Calculated properties

Calculations on an orthorhombic YPbSnGe(010) slab (Cmcm) with the study of adsorption in HSE06 (starting from r²SCAN's structures) yield a HSE06 ΔE_ads(O) of 1.47 eV, an adsorption energy E_ads of N2 calculated with the HSE06 hybrid functional of 0.00 eV and a ΔE_ads(O) − ΔE_ads(N2) (HSE06) of 1.47 eV. Calculations on the (001) surface of Ta11Ru6Hg2 (I4/mmm) with the study of adsorption in HSE06 (starting from r²SCAN's structures) yield a HSE06 ΔE_ads(O) of 2.52 eV.